r2SCAN+rVV10 gives the reaction Sr-O + H2O → Sr-OH + H-O of one molecule with one Sr-O bond in SrTiO3 glass (at one 2.59 Å bond picked as typical, with the attacked Sr bonded to 7 O, and the leaving O to 1 Ti and 3 Sr at angles of 89°, 97° and 110° to the bond, before the molecule comes) (remark: a learned potential made the glass) a net atomic charge on the attacked Sr (Bader) of 1.63 e and a Bader charge on the leaving O atom of -1.30 e.